Q: What does r2SCAN meta-GGA give for V_Zn-V_Zn in zinc-blende ZnS (charge-state-specific ground-state geometry) (remark: the pair may not be bound; not checked against measurements)?
A: The transition level above valence band (-2/-3) is 1.39 eV, the pressure coefficient of the transition level's height above the valence band (-2/-3) is -25 meV/GPa and the pressure coefficient of the transition level's depth below the conduction band (-2/-3) is 84 meV/GPa.